{"formula": "hydroxylated monoclinic-phase HfO2 (-111), OH site density 2.3 per nm² terminal plus 2.3 per nm² bridging", "case": "reaction O-H* + Sb(OEt)3 → O-Sb(OEt)2* + EtOH (first ligand exchange), 1.31 nm² cell", "xc": "r²SCAN+rVV10", "remark": "not checked against measurements", "overall reaction energy at the best site found, separated reactants to separated products [eV]": -1.80}
{"formula": "(2×1) Si(001) at zero adsorbate coverage", "case": "reaction Si3H8(g) → SiH(SiH3)2* + H* (dissociative adsorption) at facing atoms of two dimer rows (bare Si and bare Si), 2.36 nm² cell", "xc": "rev-vdW-DF2//r²SCAN+rVV10", "remark": "not checked against measurements; a state with two lone dangling bonds may have a lower, spin-polarized form", "reaction energy relative to the separated reactants [eV]": -2.09}
{"formula": "GaN(0001) with F:Ga(top) = 3:4", "case": "ligand transfer F* + Hhfac → hfac* + HF, which hands hfac to a top Ga atom (originally bonded to 3 N and 3 F), 1.40 nm² cell", "xc": "RPBE//r²SCAN+rVV10", "remark": "not checked against measurements; the polar slab has an unscreened field", "reaction energy ΔE = E(separated products) − E(separated reactants), lowest-energy surface structure found [eV]": 0.07}
{"formula": "surface reaction SiClN(C(CH3)(NCH(CH3)2))(CH(CH3)2)(ads) → SiN(C(CH3)(NCH(CH3)2))(CH(CH3)2)(ads) + Cl(ads) on CoSi2(110) with Co/Si termination", "xc": "rev-vdW-DF2", "remark": "not checked against measurements", "reaction energy with each species adsorbed separately [eV]": -0.55}
{"formula": "the reaction HCOOH* → COOH* + H* on Rh(111) precovered with 1.9 (EtCp) per nm²", "case": "1.57 nm² cell", "xc": "r²SCAN+rVV10//rev-vdW-DF2", "remark": "not checked against measurements; the slab's lower magnetic state isn't used", "reaction energy with each species adsorbed separately [eV]": -0.85}
{"formula": "hydroxylated α-Al2O3(0001) slab carrying 15.3 bridging OH groups per square nanometre", "case": "reaction O-H* + O-Zr(OH)3* → (O)2Zr(OH)2* + H2O (condensation; following O-H* + ZrCl4 → O-ZrCl3* + HCl and then O-ZrCl3* + H2O → O-ZrCl2(OH)* + HCl and then O-ZrCl2(OH)* + H2O → O-ZrCl(OH)2* + HCl and then O-ZrCl(OH)2* + H2O → O-Zr(OH)3* + HCl; the grafted Zr is bonded to one O and two OH of the surface), 1.37 nm² cell", "xc": "HSE06-D3(BJ)//r²SCAN+rVV10", "remark": "not checked against measurements", "energy of reaction including desorption of the gaseous product [eV]": 1.32, "ΔE (reaction, separated products, best site found) [eV]": 1.00, "reaction energy to the bound products, pre-desorption [eV]": 0.33, "ΔE for desorption of the volatile product [eV]": 0.98}
{"formula": "the reaction Ta(N(CH3)2)5(NH3)* → Ta(N(CH3)2)5* + NH3* on N-terminated ε-TaN(10-11)", "xc": "RPBE//rev-vdW-DF2", "remark": "this method puts whole depositions too far uphill", "reaction energy with each species adsorbed separately [eV]": -1.05}
{"formula": "clean IrO2(110)", "case": "etch step *OH + *OH → *O + H2O(g) (H2O forming from OH and a neighbouring OH; once the site has reacted with 2 HCl), 1.20 nm² cell", "xc": "RPBE//r²SCAN+rVV10", "remark": "not checked against measurements; its electronic state is in doubt; the initial surface may have a lower form", "E_rxn to the adsorbed product state [eV]": 1.35}
{"formula": "decomposition of AlH(CH3)2* to AlH(CH3)* + CH3* on CH2CHCH2-covered Al/Rh-terminated RhAl(110) at 3.0 CH2CHCH2/nm²", "case": "1.01 nm² cell", "xc": "optB88-vdW//rev-vdW-DF2", "remark": "this method puts whole depositions too far uphill", "reaction energy with each species adsorbed separately [eV]": 0.17}
{"formula": "dissociation of adsorbed CH2 to adsorbed CH and H on Sc/Si-terminated ScSi(010) (unit cell with c < a < b)", "xc": "optB88-vdW//rev-vdW-DF2", "remark": "not checked against measurements", "reaction energy with each species adsorbed separately [eV]": -0.22}
{"formula": "MgCl2(10-14)", "case": "ligand transfer Cl* + Zn(C2H5)2 → C2H5* + ZnCl(C2H5), which hands C2H5 to a top Mg atom (originally bonded to 5 Cl), 1.56 nm² cell", "xc": "ωB97M-V//r²SCAN+rVV10", "remark": "not checked against measurements; the product has a lower form", "energy change of reaction, separated reactants to products after desorption [eV]": 1.41, "desorption energy of the gaseous reaction product [eV]": 0.93}
{"formula": "amorphous InGaZnO4", "case": "reaction Ga-O + CH3OH → Ga-OCH3 + H-O of one molecule with one Ga-O bond, mean over 3 typical bonds", "xc": "PBE0-D3(BJ) on r²SCAN+rVV10 geometries", "remark": "the same calculation in r2SCAN+rVV10 missed its lab check on reaction energies; a learned potential made the glass; the search is unsure in glasses with a metal; many such bonds gave no path; at some sites the attacked bond doesn't fully break; at some sites it includes a lasting rearrangement of the glass", "net reaction energy E_rxn (reference: molecule in vacuum and empty glass matrix, negative values favorable) [eV]": 1.87}